Simulation summary

crystal  system  theory  remark  0 K dissociation energy [eV]
gas-phase dissociation NEt⁻ → CH3CHN + H⁻  parent molecule: ethylnitrene  ωB97M-V//ωB97X-D3(BJ)  not checked against measurements  0.73
gas-phase dissociation AlEtCl2⁻ → AlCl2⁻ + C2H5  -  ωB97M-V//ωB97X-D3(BJ)  not checked against measurements  1.71
gas-phase dissociation YCl2(NHMe)⁺ → YCl(NHMe) + Cl⁺  -  ωB97M-V//ωB97X-D3(BJ)  not checked against measurements  10.12
breakup of the free negative ion SiF2(OH)⁻ into SiF(OH) and F⁻ fragments  -  ωB97M-V//ωB97X-D3(BJ)  not checked against measurements  3.14
H atom loss from gas-phase H3PO4⁻ to give HOPO2OH⁻  parent molecule: phosphoric acid  ωB97M-V//ωB97X-D3(BJ)  not checked against measurements; the ion is at best metastable  0.48
F atom loss from gas-phase SnF3(OH)⁻ to give SnF2(OH)⁻  -  ωB97M-V//ωB97X-D3(BJ)  not checked against measurements  2.96
dissociation of gas-phase GeH3(SH)⁺ into GeH2(SH)⁺ and H  -  ωB97M-V//ωB97X-D3(BJ)  not checked against measurements  1.32
gas-phase dissociation Ir(Me-amd)(C2H4)⁺ → Ir(C2H4) + Me-amd⁺ (rearranged)  Me-amd: N,N'-dimethylacetamidinato  ωB97M-V//ωB97X-D3(BJ)  not checked against measurements  5.56
gas-phase dissociation TiF4(SMe2)⁻ → TiF3(SMe2) + F⁻  -  ωB97M-V//ωB97X-D3(BJ)  not checked against measurements  3.45
gas-phase dissociation MoO2Cl(OEt)⁻ → MoOCl(OEt) + O⁻  -  ωB97M-V//ωB97X-D3(BJ)  not checked against measurements; unsure, as CCSD(T) disagrees  6.64
the gas-phase dissociation (CF3)2CHOH⁺ → CF3CHCF3⁺ (rearranged) + OH  parent molecule: hexafluoroisopropanol  ωB97M-V//ωB97X-D3(BJ)  not checked against measurements  2.01
gas-phase dissociation Ga(allyl)Me⁻ → Ga(allyl) + CH3⁻  -  ωB97M-V//ωB97X-D3(BJ)  not checked against measurements  2.41
dissociation of gas-phase CFCl2⁺ into CFCl⁺ and Cl  -  ωB97M-V//ωB97X-D3(BJ)  not checked against measurements  4.51
gas-phase dissociation As(SiMe3)Cl2⁺ → AsCl2 + SiMe3⁺  -  ωB97M-V//ωB97X-D3(BJ)  not checked against measurements  0.63
gas-phase dissociation GaH2(NMe2)⁻ → GaH2 + NMe2⁻  -  ωB97M-V//ωB97X-D3(BJ)  not checked against measurements; the ion is at best metastable  2.89
gas-phase dissociation ZnMe(CF3)⁻ → Zn(CF3) + CH3⁻  -  ωB97M-V//ωB97X-D3(BJ)  not checked against measurements  3.29
gas-phase dissociation Nb(OEt)⁻ → Nb + OEt⁻  -  ωB97M-V//ωB97X-D3(BJ)  not checked against measurements  3.28
O atom loss from gas-phase AlOI⁻ to give AlI⁻  -  ωB97M-V//ωB97X-D3(BJ)  not checked against measurements  5.71
the gas-phase dissociation AlMe2(CH2SiMe3)⁺ → AlMe2⁺ + CH2SiMe3  -  ωB97M-V//ωB97X-D3(BJ)  not checked against measurements  1.49
gas-phase dissociation AsH(OMe)⁻ → As(OMe) + H⁻  -  ωB97M-V//ωB97X-D3(BJ)  not checked against measurements  3.10
the gas-phase dissociation GaPhCl2⁻ → GaCl2⁻ + Ph  -  ωB97M-V//ωB97X-D3(BJ)  not checked against measurements  1.83
dissociation of GaCl2(NH3)⁺ into GaCl2⁺ and NH3 in the gas phase  -  ωB97M-V//ωB97X-D3(BJ)  not checked against measurements  2.40
the gas-phase dissociation Mo(CO)3(NH3)⁺ → Mo(CO)3⁺ + NH3  -  ωB97M-V//ωB97X-D3(BJ)  not checked against measurements; far from the other functionals  2.05
loss of a neutral H atom from gaseous LaH⁻ to give La⁻  -  ωB97M-V//ωB97X-D3(BJ)  not checked against measurements; an atom's spin-orbit lowering may be too small  3.08
gas-phase dissociation Hf(NH2)(NMe2)2⁺ → Hf(NMe2)2 + NH2⁺  -  ωB97M-V//ωB97X-D3(BJ)  not checked against measurements  9.91
dissociation of gas-phase AlCl3(NH3)⁺ into AlCl2(NH3)⁺ and Cl  -  ωB97M-V//ωB97X-D3(BJ)  not checked against measurements  1.15
dissociation of gaseous Ru(CO)3(N2)⁻ into Ru(CO)3⁻ and N2  -  ωB97M-V//ωB97X-D3(BJ)  not checked against measurements  0.56
gas-phase fragmentation of SbO2Cl⁺ to O⁺ and neutral SbOCl  -  ωB97M-V//ωB97X-D3(BJ)  not checked against measurements  4.94
PF3⁻ loss from Co(PF3)2⁻ to form Co(PF3) in the gas phase  -  ωB97M-V//ωB97X-D3(BJ)  not checked against measurements; the double hybrid and the other functionals disagree; a ground state's spin is unsure; spin-contaminated  2.81
gas-phase dissociation Rh(hfac)(C2H4)⁻ → Rh(C2H4) + hfac⁻  hfac: hexafluoroacetylacetonato  ωB97M-V//ωB97X-D3(BJ)  not checked against measurements  1.52
GeCl2(NH2)2⁺ → NH2⁺ + GeCl2(NH2) (gas phase)  -  ωB97M-V//ωB97X-D3(BJ)  not checked against measurements  5.21
the gas-phase dissociation BO⁺ → B⁺ + O  -  ωB97M-V//ωB97X-D3(BJ)  not checked against measurements  3.54